First-principles data

formula & symmetry & theory & remark & result \\
\hline
GaSbSeTe$_{2}$ & #12 & rVV10 & without LO-TO splitting & top optical phonon 231 cm-1 \\
RhNiMg2 & P4/mmm & DFT-PBEsol & - & bulk modulus 114 GPa \\
SnWS$_{4}$ & #8 & r2SCAN+rVV10+SOC & - & density of states within about 0.2 eV of the Fermi level 0.258 states/eV per atom \\
Mg$_{4}$Pt$_{2}$GaSi & #187 & DFT-PBEsol & - & phonon-limited resistivity at 300 K 8 μΩ cm \\